{"formula": "amorphous Ga-Zn oxide (Ga:Zn = 5:1)", "case": "O atom (neighbours Ga at 1.82 Å (which has 4 O), Ga at 1.84 Å (4 O), Ga at 1.98 Å (5 O)), defect-free, quenched sample 1, 1 eV broadening, energy scale calibrated to ZnO's measured peak", "xc": "r²SCAN with a full core hole", "remark": "such values missed their lab check; a learned potential made the glass", "O K-edge absorption onset at a cross section of 0.25 Mb [eV]": 532.92, "centre of gravity of the oxygen K-edge X-ray absorption spectrum over 528–548 eV [eV]": 539.06, "E_peak (O K-edge XAS, peak 1 of 4) [eV]": 534.4, "O K-edge NEXAFS peak energy (2nd peak out of 4) [eV]": 536.3, "O K-edge XAS peak energy E_peak (3rd of 4) [eV]": 537.6, "O K-edge XANES peak energy (peak 4 of 4) [eV]": 541.2}
{"formula": "amorphous InGaZnO_x (In/Ga/Zn molar ratio 1/4/1)", "case": "O atom (neighbours Ga at 1.89 Å (which has 5 O), Zn at 1.96 Å (4 O), In at 2.07 Å (5 O)), defect-free, melt-quenched sample 3, broadened by 1 eV, energy scale aligned to the experimental peak of ZnO", "xc": "LAK with a full core hole on r²SCAN geometries", "remark": "such values missed their lab check; a learned potential made the glass", "O K-edge absorption onset at a cross section of 0.25 Mb [eV]": 531.50, "centre of gravity of the oxygen K-edge X-ray absorption spectrum over 528–548 eV [eV]": 538.74, "E_peak (O K-edge XAS, peak 1 of 3) [eV]": 533.9, "O K-edge NEXAFS peak energy (2nd peak out of 3) [eV]": 538.8, "O K-edge XAS peak energy E_peak (3rd of 3) [eV]": 543.8}
{"formula": "InGaZnO₄ (amorphous, quench rate = 3 K/ps)", "case": "O atom (neighbours Ga at 1.83 Å (which has 5 O), In at 2.10 Å (6 O), In at 2.15 Å (5 O)), defect-free, melt-quenched sample 7, broadened by 1 eV, energy scale aligned to the experimental peak of ZnO", "xc": "LAK with a full core hole on r²SCAN geometries", "remark": "such values missed their lab check; a learned potential made the glass", "O K-edge absorption onset at a cross section of 0.25 Mb [eV]": 531.70, "centre of gravity of the oxygen K-edge X-ray absorption spectrum over 528–548 eV [eV]": 538.63, "E_peak (O K-edge XAS, peak 1 of 2) [eV]": 533.4, "O K-edge NEXAFS peak energy (2nd peak out of 2) [eV]": 538.1}
{"formula": "amorphous Ga-Zn-O with Ga:Zn = 1:1", "case": "O atom (neighbours Ga at 1.84 Å (which has 4 O), Zn at 1.98 Å (4 O), Zn at 2.04 Å (4 O), Zn at 2.21 Å (4 O)), defect-free, melt-quenched sample 1, broadened by 1 eV, energy scale aligned to the experimental peak of ZnO", "xc": "LAK with a full core hole on r²SCAN geometries", "remark": "such values missed their lab check; a learned potential made the glass", "O K-edge absorption onset at a cross section of 0.25 Mb [eV]": 532.47, "centre of gravity of the oxygen K-edge X-ray absorption spectrum over 528–548 eV [eV]": 538.52, "E_peak (O K-edge XAS, peak 1 of 2) [eV]": 534.6, "O K-edge NEXAFS peak energy (2nd peak out of 2) [eV]": 544.7}
{"formula": "amorphous In-Ga-Zn oxide (In:Ga:Zn = 2:1:3)", "case": "mean spectrum of 8 random O atoms, defect-free, quenched sample 4, 1 eV broadening, energy scale calibrated to ZnO's measured peak", "xc": "r²SCAN with a full core hole", "remark": "such values missed their lab check; a learned potential made the glass", "O K-edge absorption onset at a cross section of 0.25 Mb [eV]": 531.64, "centre of gravity of the oxygen K-edge X-ray absorption spectrum over 528–548 eV [eV]": 538.35, "E_peak (O K-edge XAS, peak 1 of 2) [eV]": 533.2, "O K-edge NEXAFS peak energy (2nd peak out of 2) [eV]": 537.4}
{"formula": "amorphous In-Zn-O with In:Zn = 5:1", "case": "O atom (of a hydroxyl; neighbours Zn at 2.04 Å (which has 4 O), In at 2.25 Å (6 O), In at 2.37 Å (6 O); H at 0.969 Å; 0.97 Å from the defect) at interstitial H (charge +1; as a hydroxyl; nearest metals Zn at 2.3 Å, Zn at 2.3 Å, In at 2.5 Å, In at 2.6 Å and In at 2.7 Å), broadening = 1 eV, energy calibrated to expt. ZnO peak", "xc": "r²SCAN with a full core hole", "remark": "such values missed their lab check; a learned potential made the glass", "O K-edge absorption onset at a cross section of 0.25 Mb [eV]": 533.46, "centre of gravity of the oxygen K-edge X-ray absorption spectrum over 528–548 eV [eV]": 539.06, "E_peak (O K-edge XAS, peak 1 of 2) [eV]": 535.6, "O K-edge NEXAFS peak energy (2nd peak out of 2) [eV]": 539.4}
{"formula": "amorphous InGaZnO_x (In/Ga/Zn molar ratio 3/1/2)", "case": "O atom (neighbours Ga at 1.81 Å (which has 4 O), Zn at 2.00 Å (4 O), In at 2.22 Å (6 O)), defect-free, melt-quenched sample 5, broadened by 1 eV, energy scale aligned to the experimental peak of ZnO", "xc": "r²SCAN with a full core hole", "remark": "such values missed their lab check; a learned potential made the glass", "O K-edge absorption onset at a cross section of 0.25 Mb [eV]": 531.73, "centre of gravity of the oxygen K-edge X-ray absorption spectrum over 528–548 eV [eV]": 538.74, "E_peak (O K-edge XAS, peak 1 of 4) [eV]": 533.3, "O K-edge NEXAFS peak energy (2nd peak out of 4) [eV]": 535.3, "O K-edge XAS peak energy E_peak (3rd of 4) [eV]": 537.7, "O K-edge XANES peak energy (peak 4 of 4) [eV]": 546.6}
{"formula": "amorphous In-Zn-O with In:Zn = 1:5", "case": "O atom (neighbours Zn at 1.97 Å (which has 4 O), Zn at 1.98 Å (4 O), Zn at 1.99 Å (4 O), In at 2.10 Å (5 O); 3.58 Å from the defect) at an O vacancy (charge +2; the missing O was bonded to 1 In and 2 Zn; nearest metals In at 2.1 Å, Zn at 2.3 Å, Zn at 2.4 Å, Zn at 3.1 Å and Zn at 3.1 Å), broadening = 1 eV, energy calibrated to expt. ZnO peak", "xc": "r²SCAN with half a core hole", "remark": "such values missed their lab check; a learned potential made the glass", "O K-edge absorption onset at a cross section of 0.25 Mb [eV]": 531.76, "centre of gravity of the oxygen K-edge X-ray absorption spectrum over 528–548 eV [eV]": 538.90, "E_peak (O K-edge XAS, peak 1 of 2) [eV]": 533.9, "O K-edge NEXAFS peak energy (2nd peak out of 2) [eV]": 538.1}